[RPBE//rev-vdW-DF2] an adlayer of SiCl on Rh(211), 1.07 nm² cell (remark: the surface itself rearranges; at best metastable in rev-vdW-DF2): mean formation energy per adsorbate (10.3 per nm², against SiH4(g), HCl(g) and H2(g)) = -1.79 eV
[optB88-vdW//rev-vdW-DF2] the reaction Ru(tmm)(CO)2* → Ru(tmm)(CO)* + CO* on Ru/Si-terminated CsCl-type RuSi(110), tmm: trimethylenemethane (remark: this method puts whole depositions too far uphill): reaction energy (each species adsorbed separately) = -0.27 eV
[HSE06 hybrid DFT] interstitial O in loosely packed, low-density amorphous InGaZnO₄ (5.53 g/cm³), site hosting a peroxide anion at net defect charge 0, cation–O distances 1.87 Å (Ga) and 1.95 Å (Zn) for one atom, 1.96 and 2.19 Å (both Zn) for the other, electron chemical potential at the CBM, ½O₂ reference state (remark: a learned potential made the glass; not checked against measurements, and a related check on crystals missed; a single hole may be bound too weakly; one site in one model): formation energy (charge -1) = -0.04 eV
[ωB97M-V//ωB97X-D3(BJ)] the gas-phase ligand exchange Ti(CH3)Cl3 + AlH3 → TiHCl3 + AlH2(CH3): Eckart tunneling factor at the highest transition state (100 °C) = 1, Eckart tunneling factor at the highest transition state (200 °C) = 1, Eckart tunneling factor at the highest transition state (300 °C) = 1, Eckart tunneling factor at the highest transition state (400 °C) = 1
[r2SCAN ΔSCF] Si-I, nearest-neighbor Ge_{Si}–S_{Si} pair, charge +2, atom: S with 3 Si at 2.39 to 2.40 Å and 1 Ge at 2.59 Å, part of the defect (remark: such values missed their lab check, which had only other elements; one k-point can split like atoms by about 0.3 eV; less sure, as charge may have moved towards the hole): core-level S 2p binding-energy shift (relative to S on Si's site at charge 0) = 1.27 eV, final-state (screening) part of the S 2p shift (relative to S on Si's site at charge 0) = 0.11 eV
[r2SCAN+rVV10] coherently strained Nb on Fe(100), 2-ML overlayer: work function = 4.66 eV, shortest distance from the first layer to substrate Fe = 2.72 Å, Bader charge per atom of the first layer = 0.43 e, magnitude of the top layer's Hirshfeld spin moment per atom = 0.15 μB, top layer's d-band centre relative to the Fermi level = 0.84 eV
[HSE06 hybrid DFT] SnP (space group No. 107) (remark: not checked against measurements): Fermi surface area summed over both spins = 24.2 Å⁻², mean Fermi velocity = 15.4 ×10⁵ m/s, density of states at the Fermi level = 0.225 states/(eV atom)
[r2SCAN+rVV10] amorphous SiCN:H with a hydrogen content of 39 at.% (simulation cell Si₃₆N₂₂C₂₈H₅₄), reaction Si-N + CH3OH → Si-OCH3 + H-N of one molecule with one Si-N bond, lowest obtained in a survey of bonds of the same type (remark: this method missed its lab check on reaction energies; the glass is a bond-switching model): reaction energy (from the free gas and the empty glass, negative if favourable) = -1.91 eV